Task: estimate the r2SCAN meta-GGA result for the point defect N_i^{×} in cubic AgIn2 (Fm-3m, #225) (In-rich environment, 24 atoms per supercell) (remark: doubtful).
Answer: formation energy E_f 2.47 eV

Q: What does DFT (PBEsol) give for a neutral N vacancy (site 2 of 3) in InAl2N3 (Cc) (36-atom cell, from the pure elements)?
A: The formation energy E_f is 4.22 eV.

Task: estimate the rVV10 result for a neutral Se vacancy (next to 3 Pt) in TaPtS2Se2 (P3m1) (24-atom cell, from the pure elements).
Answer: formation energy E_f 1.51 eV

Q: What does r2SCAN meta-GGA give for a neutral H interstitial in InGaN2 (Pc) (32-atom cell, from the pure elements)?
A: The formation energy E_f is 1.59 eV.

Q: What does r2SCAN meta-GGA give for a neutral Ti-on-Au antisite in Ti3AuAl2 (P4/mmm) (24-atom cell, from the pure elements)?
A: The formation energy E_f is 1.17 eV.

Q: What does r2SCAN meta-GGA give for the point defect V_N^{×} (site 3 of 7) in rhombohedral AlIn3N7Sc3 (R3m, #160) (42-site supercell, all Δμ = 0 relative to the elemental phases)?
A: The formation energy E_f is 4.65 eV.

Task: estimate the r2SCAN+D3(BJ)-ATM result for the point defect Vac_C^{×} (site 1 of 2) in rhombohedral Al2C3V5 (R-3m, #166) (40-site supercell, all Δμ = 0 relative to the elemental phases).
Answer: formation energy E_f 2.73 eV

Task: estimate the r2SCAN meta-GGA result for a neutral Sn vacancy (next to 4 Sn) in Sn3Si5 (P3m1) (32-atom cell, Sn-rich).
Answer: formation energy E_f -0.11 eV

Task: estimate the PET-MAD-S 1.6 (machine-learned potential) result for the point defect Ga_Ta^{×} (3-fold site) in orthorhombic B2GaTa5 (Fmmm, #69) (32-site supercell, all Δμ = 0 relative to the elemental phases).
Answer: formation energy E_f 2.14 eV

Q: What does optPBE-vdW give for the point defect H_i^{×} in tetragonal Ta8W (I4/mmm, #139) (W-rich environment, 27 atoms per supercell) (remark: doubtful: it includes the strain energy of another functional's geometry)?
A: The formation energy E_f is -0.21 eV.

Q: What does r2SCAN+rVV10 give for the point defect Sn_Zn^{×} in rhombohedral Ca4Sn2Zn (R-3m, #166) (28-site supercell, all Δμ = 0 relative to the elemental phases)?
A: The formation energy E_f is 0.19 eV.

Q: What does r2SCAN meta-GGA give for the point defect Cd_Zn^{×} (site 2 of 2) in trigonal CdO6Zn5 (P31m, #157) (36-site supercell, all Δμ = 0 relative to the elemental phases)?
A: The formation energy E_f is 1.04 eV.

Q: What does r2SCAN meta-GGA give for a neutral Sb-on-Al antisite (next to 3 As and 1 Sb) in Ga5Al2As4Sb3 (P1) (42-atom cell, from the pure elements)?
A: The formation energy E_f is 2.32 eV.

Q: What does WC give for the point defect La_i^{×} in triclinic Ge2La6STe3 (P-1, #2) (36-site supercell, all Δμ = 0 relative to the elemental phases) (remark: doubtful: it includes the strain energy of another functional's geometry)?
A: The formation energy E_f is 3.06 eV.

Q: What does r2SCAN meta-GGA give for the point defect V_Ge^{×} (next to 6 Ni and 3 Ti) in trigonal GeNiTi (P31m, #157) (27-site supercell, all Δμ = 0 relative to the elemental phases)?
A: The formation energy E_f is 2.26 eV.

Q: What does PET-OMat-S (machine-learned potential) give for the point defect V_Pd^{×} (site 1 of 4) in tetragonal HfPd9Sc2 (P4/mmm, #123) (24-site supercell, all Δμ = 0 relative to the elemental phases)?
A: The formation energy E_f is 2.07 eV.

Task: estimate the HSE06 hybrid DFT result for the point defect V_Pd^{×} in orthorhombic PdPtTi (Pnma, #62) (24-site supercell, all Δμ = 0 relative to the elemental phases) (remark: doubtful: it includes the strain energy of another functional's geometry).
Answer: formation energy E_f 2.00 eV

Task: estimate the HSE06 hybrid DFT result for the point defect Rb_i^{×} in trigonal Cl6IrMgRb (P312, #149) (27-site supercell, all Δμ = 0 relative to the elemental phases) (remark: doubtful: it includes the strain energy of another functional's geometry).
Answer: formation energy E_f -0.18 eV

Task: estimate the optPBE-vdW result for the point defect V_Sc^{×} in cubic OSc3Zn (Pm-3m, #221) (40-site supercell, all Δμ = 0 relative to the elemental phases).
Answer: formation energy E_f 1.56 eV

Task: estimate the HSE06 hybrid DFT result for the point defect V_Al^{×} (site 2 of 4) in monoclinic Al2BP3 (Cm, #8) (72-site supercell, all Δμ = 0 relative to the elemental phases) (remark: doubtful: it includes the strain energy of another functional's geometry).
Answer: formation energy E_f 4.71 eV

Task: estimate the r2SCAN meta-GGA result for the point defect Ga_Ni^{×} (site 2 of 5) in tetragonal CrGaNi14 (P4/mmm, #123) (32-site supercell, all Δμ = 0 relative to the elemental phases).
Answer: formation energy E_f -1.19 eV

Task: estimate the r2SCAN+SOC result for the point defect Ti_Pd^{×} (site 2 of 4) in tetragonal Pd9Ti2Y (P4/mmm, #123) (24-site supercell, all Δμ = 0 relative to the elemental phases) (remark: doubtful: it includes the strain energy of another functional's geometry).
Answer: formation energy E_f 1.03 eV

Task: estimate the SCAN+rVV10 result for the point defect V_Rb^{×} (site 1 of 2) in rhombohedral CsI6Rb2Y (R3, #146) (30-site supercell, all Δμ = 0 relative to the elemental phases) (remark: doubtful: it includes the strain energy of another functional's geometry).
Answer: formation energy E_f 4.32 eV

Q: What does DFT-LDA give for the point defect V_Sn^{×} in monoclinic PtS6SnZr (Cm, #8) (36-site supercell, all Δμ = 0 relative to the elemental phases) (remark: doubtful: it includes the strain energy of another functional's geometry)?
A: The formation energy E_f is 3.71 eV.

Q: What does HSE06 hybrid DFT give for the point defect P_Sb^{×} (site 4 of 7) in monoclinic Ga4In4PSb7 (Pm, #6) (32-site supercell, all Δμ = 0 relative to the elemental phases) (remark: doubtful: it includes the strain energy of another functional's geometry)?
A: The formation energy E_f is -0.07 eV.

Task: estimate the BEEF-vdW result for the point defect V_Ca^{×} in triclinic As4CaIn2Sr2 (P-1, #2) (36-site supercell, all Δμ = 0 relative to the elemental phases) (remark: doubtful: it includes the strain energy of another functional's geometry).
Answer: formation energy E_f 2.59 eV

Task: estimate the HSE06 hybrid DFT result for the point defect Sr_i^{×} in tetragonal AsGeRu2Sr (I4mm, #107) (25-site supercell, all Δμ = 0 relative to the elemental phases) (remark: doubtful: it includes the strain energy of another functional's geometry).
Answer: formation energy E_f 4.49 eV

Q: What does WC give for the point defect N_i^{×} in tetragonal Nb2Ru (I4/mmm, #139) (Ru-rich environment, 27 atoms per supercell) (remark: doubtful: it includes the strain energy of another functional's geometry)?
A: The formation energy E_f is -1.72 eV.

Task: estimate the r2SCAN meta-GGA result for the point defect O_i^{×} in tetragonal Cu2IrMg (P4/mmm, #123) (32-site supercell, all Δμ = 0 relative to the elemental phases).
Answer: formation energy E_f -0.72 eV

Task: estimate the r2SCAN+rVV10 result for the point defect V_Rb^{×} in monoclinic N2Rb2Te (C2/c, #15) (30-site supercell, all Δμ = 0 relative to the elemental phases) (remark: doubtful: it includes the strain energy of another functional's geometry).
Answer: formation energy E_f 3.11 eV

Task: estimate the BLYP result for a neutral Ir interstitial in SrIrIn2Ga2 (Pmma) (24-atom cell, from the pure elements) (remark: doubtful: it includes the strain energy of another functional's geometry).
Answer: formation energy E_f 1.27 eV

Q: What does PET-OMat-S+D3(BJ) (machine-learned potential) give for the point defect Se_S^{×} (site 2 of 5) in trigonal Cd2S5Se3Zn6 (P3m1, #156) (48-site supercell, all Δμ = 0 relative to the elemental phases)?
A: The formation energy E_f is 0.36 eV.